{"compound": "KLi6ZrO6", "space_group": "R-3m", "method": "HSE06", "calculated band gap [eV]": 0.0}
{"compound": "C10H7ClN4", "space_group": "P-1", "method": "r²SCAN+rVV10", "field gradient Vzz (Cl) [×10²¹ V/m²]": 35.5, "field gradient's asymmetry (Cl)": 0.01, "quadrupole coupling size (Cl) [MHz]": 70.1, "highest NQR line (Cl) [MHz]": 35.1}
{"compound": "Cu3Ir4O12", "space_group": "Im-3", "method": "HSE06", "sizes of the largest moments within atomic spheres (Cu) [μB]": 0.42, "sizes of the largest moments within atomic spheres (Ir) [μB]": 0.39, "sizes of the largest moments within atomic spheres (O) [μB]": 0.11}
{"compound": "TlMo2O2Cl7", "space_group": "Pmmn", "method": "r²SCAN+U+rVV10 shifted to the HSE06 gap", "refractive index at long wavelengths": 2.09, "electronic permittivity": 4.37, "refractive index at 589 nm": 2.20, "birefringence at long wavelengths": 0.096, "birefringence at 589 nm": 0.120, "onset of direct absorption at 1 per μm [eV]": 2.81}
{"compound": "La4YMg", "space_group": "P4/mmm", "method": "r²SCAN", "permittivity at 633 nm (ε1)": -8.9, "permittivity at 633 nm (ε2)": 21}
{"compound": "Ca2ZnSb2", "space_group": "Ibam", "method": "HSE06", "calculated least direct gap [eV]": 0.75, "calculated band gap with spin-orbit coupling [eV]": 0.00}
{"compound": "AuSbOSe", "space_group": "P21", "method": "r²SCAN", "distance to the next valence band [eV]": 0.45}
{"compound": "Tb2CdGe2", "space_group": "P4/mbm", "method": "r²SCAN", "electrons per atom (filled shells, Tb 5d)": 2.3, "band centre from the Fermi level (filled shells, Tb 5d) [eV]": -2.33, "electrons per atom (filled shells, Cd 4d)": 9.9, "band centre from the Fermi level (filled shells, Cd 4d) [eV]": -9.18, "electrons per atom (filled shells, Ge 4s)": 1.4, "band centre from the Fermi level (filled shells, Ge 4s) [eV]": -8.90}
{"compound": "SrSiAs2", "space_group": "I-42d", "method": "r²SCAN+rVV10", "mean Bader basin volume (Sr) [Å³]": 20.4, "mean Bader basin volume (Si) [Å³]": 13.0, "mean Bader basin volume (As) [Å³]": 33.4}
{"compound": "CsRu2O8", "space_group": "R-3m", "method": "HSE06", "sizes of the largest moments within atomic spheres (Ru) [μB]": 0.20}
{"compound": "Ag4MnTe4", "space_group": "I-42m", "method": "r²SCAN+rVV10", "log moment slope with log volume": 0.20, "hydrostatic bulk modulus [GPa]": 44.6}
{"compound": "YAcO2S", "space_group": "P4mm", "method": "HSE06", "calculated least direct gap [eV]": 4.57, "calculated band gap with spin-orbit coupling [eV]": 4.29, "calculated least direct gap with spin-orbit coupling [eV]": 4.42}